Computed values

At the SevenNet-l3i5+D3(BJ) (machine-learned potential) level, Cd3Hg2Se4Te [Imm2] (remark: without LO-TO splitting) shows a highest optical phonon frequency at Γ of 191 cm-1.
At the EAM (force field) level, CoNiCu [I4mm] (remark: without LO-TO splitting) shows a highest optical phonon frequency at Γ of 270 cm-1.
According to DFT-PBEsol, MgTiN₂ [P3m1] (remark: without LO-TO splitting) has a highest optical phonon frequency at Γ of 689 cm-1.
At the MACE-MPA-0 (machine-learned potential) level, CuGe2SSe2 [Imm2] (remark: without LO-TO splitting) shows a highest optical phonon frequency at Γ of 171 cm-1.
At the PET-OMat-S (machine-learned potential) level, Ti₂Mn₂VNiAl₂ [P4̄m2] (remark: doubtful: it relaxed to a cell whose proportions differ from the given one's by over 8%; without LO-TO splitting) shows a highest optical phonon frequency at Γ of 351 cm-1.
At the MACE-MPA-0 (machine-learned potential) level, Hf₂MoCo₆Al₃ [P4/mmm] (remark: doubtful: it relaxed to a cell whose proportions differ from the given one's by over 8%; without LO-TO splitting) shows a highest optical phonon frequency at Γ of 328 cm-1.
At the DFT-PBEsol level, SrAg₂S₂ [I4/mmm] (remark: without LO-TO splitting) shows a highest optical phonon frequency at Γ of 271 cm-1.
At the r²SCAN+D3(BJ) level, C₂H₆Br₂SSe [P2₁/c] (at 1 GPa) (remark: without LO-TO splitting) shows a highest optical phonon frequency at Γ of 3188 cm-1.
According to PET-MAD-S 1.6 (machine-learned potential), In5SbAlP7 [R3m] (remark: without LO-TO splitting) has a highest optical phonon frequency at Γ of 412 cm-1.
At the DFT-PBEsol level, Y3Ni3Cd2N2 [R-3m] (remark: without LO-TO splitting) shows a highest optical phonon frequency at Γ of 545 cm-1.
At the PET-OMat-S (machine-learned potential) level, In₂AsB₂P₅ [I4̄m2] (remark: doubtful: it relaxed to a cell whose proportions differ from the given one's by over 8%; without LO-TO splitting) shows a highest optical phonon frequency at Γ of 660 cm-1.
According to MACE-MPA-0 (machine-learned potential), NbVTi₂O₈ [C222] (remark: without LO-TO splitting) has a highest optical phonon frequency at Γ of 769 cm-1.
At the PBEsol+SOC level, Rh₂AgGe [Fm3̄m] (remark: without LO-TO splitting) shows a highest optical phonon frequency at Γ of 225 cm-1.
According to SevenNet-l3i5 (machine-learned potential), Cu₂HgGeS₂Te₂ [C2] (remark: without LO-TO splitting) has a highest optical phonon frequency at Γ of 302 cm-1.
At the SevenNet-l3i5 (machine-learned potential) level, Ru4NiAl5 [C2/m] (remark: without LO-TO splitting) shows a highest optical phonon frequency at Γ of 327 cm-1.
According to SevenNet-l3i5 (machine-learned potential), Ge₅STe₄ [R3̄m] (remark: without LO-TO splitting) has a highest optical phonon frequency at Γ of 201 cm-1.